| Crystal | Symmetry | System | Theory | Remark | Result | experimental value |
|---|---|---|---|---|---|---|
| corundum (aluminium oxide) | - | point defect K_Al | HSE06 | the host's gap may be too narrow | (−/2−) defect level above the top of the valence band 2.15 eV; (−/2−) defect level below the bottom of the conduction band 5.96 eV | - |
| single interstitial In atom in a-SiBCN:H with 8% H | - | mean over cells' lowest sites | r2SCAN | not checked against measurements; the glass is a bond-switching model; the guest binds to a flaw of the glass in some cells; a charge between them is left out, as it didn't stay on the guest | (3+/+) defect level above the top of the valence band 0.25 eV | - |
| B-tantalum(V) oxide | - | point defect Cd_Ta | HSE06 | the host's gap is unsure | (+/3−) defect level above the top of the valence band 1.59 eV; (+/3−) defect level below the bottom of the conduction band 3.17 eV | - |
| orthorhombic yttrium trifluoride | - | point defect Sn_Y | HSE06 | the carriers may be the host's own; a charge may not be stable; the host's gap may be too narrow; this method missed its lab check | (−/2−) defect level above the top of the valence band 9.19 eV; (−/2−) defect level below the bottom of the conduction band 1.08 eV; (2−/3−) defect level above the top of the valence band 9.59 eV; (2−/3−) defect level below the bottom of the conduction band 0.67 eV | - |
| 4H-carborundum | - | point defect V_Si, in its lowest form at each charge | HSE06 | the spin is unsure; not checked against measurements | acceptor ionization energy (0/−) 1.28 eV; pressure coefficient of ε(0/-1) − EV -7 meV/GPa; ∂(E_CBM − ε(0/-1))/∂P 10 meV/GPa | - |
| ferroelectric LiNbO3 | R3c | Ge on Nb's site | r²SCAN with HSE06 band edges | the host's gap is unsure; the carriers probably lie mostly on the host's atoms; this method missed its lab check | (3+/−) defect level above the top of the valence band 1.28 eV; (3+/−) defect level below the bottom of the conduction band 3.75 eV | - |
| cassiterite (stannic oxide) | - | point defect Mn_i | HSE06 | a lower state may be missing; less sure for a partly filled d or f shell; the host's gap may be too narrow; this method missed its lab check | (4+/3+) defect level above the top of the valence band 0.52 eV; (4+/3+) defect level below the bottom of the conduction band 2.34 eV; (3+/2+) defect level above the top of the valence band 2.04 eV; (3+/2+) defect level below the bottom of the conduction band 0.82 eV | - |
| an adatom of O on free-standing monolayer SnSe (puckered) | - | - | rev-vdW-DF2 | a carrier spreads over the cell; the same atoms are lower as another defect; one charge is never the lowest in HSE06 (negative U); such values missed their lab check | acceptor ionization energy (0/−) 0.72 eV; (0/−) defect level below the bottom of the conduction band 0.29 eV; (0/-1) charge transition level relative to the vacuum level -3.81 eV | - |
| monoclinic ZrO2 | P21/c | Ge on Zr's site, in its lowest form at each charge | HSE06 | not checked against measurements | (+/0) defect level above the top of the valence band 0.61 eV; pressure coefficient of ε(+1/0) − EV -1 meV/GPa; ∂(E_CBM − ε(+1/0))/∂P -2 meV/GPa | - |
| zinc-blende Si0.5Ge0.5 | F-43m | point defect Co_Si, an ordered alloy, net spin 2 μB at charge -1 and 3 μB at charge -2 | HSE06 | - | (−/2−) defect level above the top of the valence band 0.59 eV; (−/2−) defect level below the bottom of the conduction band 0.50 eV | - |
| rutile GeO2 | P42/mnm | interstitial N | DD-RSH-CAM | a lower state may be missing; the host's gap may be too wide; this method missed its lab check | (+/0) defect level above the top of the valence band 2.65 eV; donor ionization energy (+/0) 2.59 eV; acceptor ionization energy (0/−) 4.22 eV; (0/−) defect level below the bottom of the conduction band 1.02 eV | - |
| cristobalite-like germanium(IV) selenide | I-42d | point defect B_Se | G₀W₀@r²SCAN + r²SCAN+rVV10 relaxation energies | not converged with the cell's size; not checked against measurements | (−/3−) defect level above the top of the valence band 2.16 eV | - |
| wurtzite GaN | P63mc | Au on Ga's site, in its lowest form at each charge | HSE06 | not checked against measurements | (+/0) defect level above the top of the valence band 0.87 eV; pressure coefficient of ε(+1/0) − EV -2 meV/GPa; ∂(E_CBM − ε(+1/0))/∂P 40 meV/GPa | - |
| C | Fd-3m | vacancy of C, net spin 0 μB at charge 0 and 1 μB at charge -1, in a metastable form at charge -1 | DD-r²SCAN | the spin is unsure; may be a broken-symmetry spin state | acceptor ionization energy (0/−) 2.75 eV; (0/−) defect level below the bottom of the conduction band 2.84 eV | - |
| zinc-blende aluminium phosphide | F-43m | point defect Ta_i | DD-RSH-CAM | a lower state may be missing; spin-orbit coupling matters here, and is left out; less sure for a partly filled d or f shell; this method missed its lab check | (2+/+) defect level above the top of the valence band 1.44 eV; (2+/+) defect level below the bottom of the conduction band 1.05 eV; (+/0) defect level above the top of the valence band 1.94 eV; donor ionization energy (+/0) 0.55 eV | - |
| O2-substituted 1T-SnS2 single layer, O2 on the S sublattice, free-standing | - | - | rev-vdW-DF2 | such values missed their lab check | (2+/0) defect level above the top of the valence band 0.00 eV; (2+/0) defect level below the bottom of the conduction band 1.49 eV; (+2/0) charge transition level relative to the vacuum level -6.95 eV | - |
| InGaZnO4 | P2/m | Mn on Ga's site, with its cations ordered, net spin 4 μB at charge 0 and 5 μB at charge -1 | HISS | this method missed its lab check | acceptor ionization energy (0/−) 3.16 eV; (0/−) defect level below the bottom of the conduction band 0.89 eV | - |
| HfZrO4 | Cmmm | interstitial F | DD-RSH-CAM | a lower state may be missing; the guest may have taken a host atom's site; this method missed its lab check | (+/−) defect level above the top of the valence band 2.85 eV; (+/−) defect level below the bottom of the conduction band 3.60 eV | - |
| As substituting for S in free-standing monolayer 2H-WS2 | - | - | dielectric-dependent range-separated hybrid r²SCAN | depends on the cell's size; such values missed their lab check | (+/0) defect level above the top of the valence band 0.10 eV; donor ionization energy (+/0) 2.83 eV; (+1/0) charge transition level relative to the vacuum level -6.33 eV | - |
| Cl on Se's site in free-standing monolayer 2H-MoSe2 | - | - | dielectric-dependent range-separated hybrid r²SCAN | such values missed their lab check | (+/0) defect level above the top of the valence band 1.48 eV; donor ionization energy (+/0) 0.96 eV; (+1/0) charge transition level relative to the vacuum level -4.51 eV; acceptor ionization energy (0/−) 2.22 eV; (0/−) defect level below the bottom of the conduction band 0.21 eV; (0/-1) charge transition level relative to the vacuum level -3.76 eV | - |
| MgO | Fm-3m | Sr on Mg's site | DD-RSH-CAM | the host's gap may be too wide | (+/0) defect level above the top of the valence band 1.20 eV; donor ionization energy (+/0) 7.32 eV | - |
| monoclinic HfO2 | P21/c | Re on Hf's site, net spin 0 μB at charge -3 and 1 μB at charge -4, in a metastable form at charge -3 | DD-r²SCAN | one charge is never the lowest (negative U); a lower electronic state was found | (3−/4−) defect level above the top of the valence band 4.71 eV; (3−/4−) defect level below the bottom of the conduction band 1.87 eV | - |
| diamond cubic elemental silicon | Fd-3m | point defect Nb_i, in its lowest form at each charge | DD-r²SCAN | - | acceptor ionization energy (0/−) 0.89 eV; pressure coefficient of ε(0/-1) − EV -16 meV/GPa; ∂(E_CBM − ε(0/-1))/∂P -1 meV/GPa | Si (Fd-3m): defect level below the conduction band = 0.28 eV (single crystal, for Nb, acceptor, interstitial, DLTS) |
| Al atom adsorbed on the surface of a freestanding 1T-HfSe2 monolayer | - | - | dielectric-dependent range-separated hybrid r²SCAN | a shallow level, mostly set by the cell's size; depends on the cell's size; such values missed their lab check | (+/0) defect level above the top of the valence band 1.47 eV; donor ionization energy (+/0) 0.58 eV; (+1/0) charge transition level relative to the vacuum level -5.02 eV | - |
| alpha-germanium monoselenide | - | point defect Ga_Ge | r²SCAN+rVV10 with HSE06 band edges | a charge may not be stable; this method missed its lab check | (+/0) defect level above the top of the valence band 0.31 eV; donor ionization energy (+/0) 1.05 eV; acceptor ionization energy (0/−) 0.45 eV; (0/−) defect level below the bottom of the conduction band 0.91 eV | - |
| Cu substituting for Mo in free-standing monolayer 2H-MoS2 | - | - | dielectric-dependent range-separated hybrid r²SCAN | such values missed their lab check | (−/2−) defect level above the top of the valence band 2.76 eV; (−/2−) defect level below the bottom of the conduction band -0.01 eV; (-1/-2) charge transition level relative to the vacuum level -3.90 eV | - |
| Pt-substitutional Re in freestanding ML 1T-PtSe2 | - | - | r²SCAN+rVV10 | such values missed their lab check | (+/0) defect level above the top of the valence band -0.03 eV; donor ionization energy (+/0) 1.60 eV; (+1/0) charge transition level relative to the vacuum level -5.98 eV; acceptor ionization energy (0/−) 1.69 eV; (0/−) defect level below the bottom of the conduction band -0.11 eV; (0/-1) charge transition level relative to the vacuum level -4.26 eV | - |
| β-Si3N4 | P63/m | P on Si's site next to interstitial H, net spin 0 μB at charge 0 and 1 μB at charge -1 | r2SCAN | it has rearranged away from the named sites; one charge is never the lowest (negative U); this method missed its lab check | acceptor ionization energy (0/−) 3.76 eV; (0/−) defect level below the bottom of the conduction band 1.23 eV | - |
| zinc-blende gallium(III) antimonide | F-43m | point defect Cu_Ga | HSE06 | an unsure finite-size correction; spin-orbit coupling matters here, and is left out; may be too deep; less sure for a partly filled d or f shell; a charge may not be stable; this method missed its lab check | acceptor ionization energy (0/−) 0.15 eV; (0/−) defect level below the bottom of the conduction band 0.73 eV; (−/2−) defect level above the top of the valence band 0.33 eV; (−/2−) defect level below the bottom of the conduction band 0.55 eV | - |
| ZB indium(III) phosphide | - | point defect Ni_i | HSE06 | a lower state may be missing; less sure for a partly filled d or f shell; this method missed its lab check | (+/0) defect level above the top of the valence band 1.05 eV; donor ionization energy (+/0) 0.37 eV | - |
| tetragonal magnesium difluoride | - | point defect Hf_Mg | HSE06 | spin-orbit coupling matters here, and is left out; less sure for a partly filled d or f shell; the host's gap may be too narrow | (2+/+) defect level above the top of the valence band 6.07 eV; (2+/+) defect level below the bottom of the conduction band 3.40 eV; (+/0) defect level above the top of the valence band 8.47 eV; donor ionization energy (+/0) 1.00 eV; acceptor ionization energy (0/−) 8.89 eV; (0/−) defect level below the bottom of the conduction band 0.58 eV | - |
| diamond-cubic germanium | Fd-3m | point defect O_Ge, net spin 0 μB at charge 0 and 1 μB at charge -1 | HISS | it has rearranged away from the named sites; this method missed its lab check | acceptor ionization energy (0/−) 0.44 eV; (0/−) defect level below the bottom of the conduction band 0.63 eV | Ge (Fd-3m): defect level above the valence band = 0.3 eV (for O, acceptor (0/-), substitutional) |